Calculated properties

Experiment gives CaMgSi2O6 (diopside, C2/c) a formation enthalpy of -3.323 eV/atom (298 K). According to revTPSS, rhombohedral calcium magnesium metasilicate (R-3, #148) (remark: doubtful: it includes the strain energy of another functional's geometry) has a ΔHf of -2.86 eV atom⁻¹.

According to PBE+D3(BJ), cubic ordered Mg0.25Cd0.75O (P-43m, #215) has a ΔHf of -1.43 eV atom⁻¹.

At the GGA-PBE level, orthorhombic Ag2CuSn (Pmn21, #31) (remark: doubtful: it includes the strain energy of another functional's geometry) shows a ΔHf of 0.08 eV atom⁻¹.

According to r²SCAN, monoclinic ordered FeAl0.5Ga0.5F5 (C2/m, #12) (remark: doubtful: it includes the strain energy of another functional's geometry) has a ΔHf of -2.89 eV atom⁻¹.